Computed values

InAl2P2Sb in P3m1, #156 by DFT-HSE06 (remark: doubtful) → theoretical direct band gap 0.333 eV